DFT results

formula; symmetry; system; method; result; measured
α-Zn3P2; No. 137; at 15 GPa; r²SCAN; "lattice constant a 7.669 Å; lattice constant c 10.74 Å; density 5.429 g/cm³; mean distance to the nearest neighbour 2.263 Å; shortest distance from Zn to its first shell of neighbours 2.254 Å; longest distance from Zn to its first shell of neighbours 2.443 Å"; Zn3P2 (tetragonal, P42/nmc) at ambient pressure: a = 8.1, c = 11.45 Å, density 4.55 g/cm³ (286 K)
CSi4; No. 141; -; r²SCAN; "lattice constant a 3.521 Å; lattice constant c 25.43 Å; density 2.620 g/cm³; mean distance to the nearest neighbour 2.123 Å"; -
Co3Ni4; No. 139; at 4 GPa; PBEsol; "lattice constant a 2.424 Å; lattice constant c 24.25 Å; density 9.590 g/cm³; mean distance to the nearest neighbour 2.424 Å; shortest distance from Ni to its first shell of neighbours 2.424 Å; longest distance from Ni to its first shell of neighbours 2.458 Å"; -
stannite Cu2ZnGeSe4; -; -; r²SCAN; "lattice constant a 5.580 Å; lattice constant c 11.20 Å; density 5.536 g/cm³; mean distance to the nearest neighbour 2.406 Å; shortest distance from Cu to its first shell of neighbours 2.393 Å; longest distance from Cu to its first shell of neighbours 2.393 Å"; a = 5.62, c = 11.06 Å (stannite), density 5.54 g/cm³ (tetragonal stannite, calculated from X-ray cell)